First-principles data

hafnium tantalum silicide (HfTa$_{3}$Si$_{2}$) in Cmmm, (112)-oriented surface by r²SCAN -> work function 4.0 eV
tetragonal Nb$_{5}$Ge$_{3}$ (211) surface by r²SCAN -> work function 4.3 eV
barium yttrium sulfide (BaYS$_{2}$) in R$\bar{3}$m, (10$\bar{1}$7)-oriented surface by GGA-PBEsol -> work function 1.8 eV
intermetallic AuIn (210) surface in Fm$\bar{3}$m by r²SCAN -> work function 4.3 eV
intermetallic CoAl$_{3}$ (101) surface in Pnma, spin polarization neglected by r²SCAN -> work function 3.8 eV
intermetallic CaPd$_{5}$ (21$\bar{3}$0) surface in P6/mmm by r²SCAN -> work function 4.1 eV
zirconium ruthenium osmium boride (Zr$_{3}$Ru$_{2}$OsB$_{3}$) in Amm2, (010)-oriented surface by r²SCAN -> work function 3.6 eV
SrPdIn2 in Cmcm, (170) surface by r²SCAN -> work function 3.1 eV
scandium tungsten boride (Sc$_{2}$W$_{5}$B$_{7}$) in Cmcm, (111)-oriented surface by r²SCAN -> work function 4.4 eV
intermetallic NiPd$_{3}$ (110) surface in P4/nmm by r²SCAN -> work function 5.0 eV
platinum titanium tantalum oxide (Pt$_{3}$Ti$_{2}$Ta$_{2}$O$_{12}$) in Pn$\bar{3}$, (100)-oriented surface by r²SCAN -> work function 6.1 eV
hafnium osmium silicide (Hf$_{2}$OsSi$_{2}$) in P4/mbm, (111)-oriented surface by r²SCAN -> work function 4.4 eV
V6NiGe in Pm-3, (211) surface by GGA-PBEsol -> work function 4.2 eV
intermetallic Re$_{3}$Ir$_{4}$ (21$\bar{3}$0) surface in P6$_{3}$/m by r²SCAN -> work function 5.1 eV
A15 Mo$_{3}$Ge (100) surface by r²SCAN -> work function 4.3 eV
nickel palladium telluride (NiPdTe) in P4/nmm, (201)-oriented surface, spin polarization neglected by r²SCAN+rVV10 -> work function 4.7 eV
MgHf$_{6}$N$_{3}$S$_{6}$ (0001) surface in P$\bar{3}$1m by r²SCAN -> work function 3.3 eV
silver bismuth telluride (AgBi$_{2}$Te$_{4}$) in R$\bar{3}$m, (10$\bar{1}$7)-oriented surface by DFT-LDA -> work function 5.0 eV
WGeSi (001) surface in P4/nmm by r²SCAN -> work function 4.6 eV
ZrZn3Al4 in P4/mmm, (113) surface by r²SCAN -> work function 4.2 eV
Cr$_{2}$SbO$_{6}$ (100) surface in P4$_{2}$/mnm by r²SCAN -> work function 6.7 eV
BaPt5 in P6/mmm, (11-21) surface by r²SCAN -> work function 4.2 eV
FeSi-type RuGe (100) surface by r²SCAN -> work function 4.6 eV
intermetallic ZrTl (112) surface in Cmcm by r²SCAN -> work function 3.9 eV
La$_{2}$PN (10$\bar{1}$4) surface in R$\bar{3}$m by r²SCAN -> work function 3.4 eV
intermetallic TaW$_{2}$Mo$_{2}$ (110) surface in P4/nmm by r²SCAN -> work function 4.7 eV
intermetallic Sc$_{2}$ZrWRu$_{4}$ (01$\bar{1}$2) surface in R$\bar{3}$m by DFT-LDA -> work function 3.6 eV
BaSrPd$_{2}$B$_{2}$N$_{2}$ (001) surface in P4/nmm by r²SCAN -> work function 1.7 eV
hafnium antimonide (Hf$_{5}$Sb$_{3}$) in P6$_{3}$/mcm, (10$\bar{1}$0)-oriented surface by r²SCAN -> work function 4.2 eV
rhodium copper arsenide (RhCuAs) in Pnma, (100)-oriented surface by r²SCAN -> work function 4.5 eV
intermetallic Fe$_{2}$Ir$_{3}$ (0001) surface in R$\bar{3}$m by r²SCAN -> work function 5.3 eV
Pt2Sb in Pnma, (012) surface by r²SCAN -> work function 4.7 eV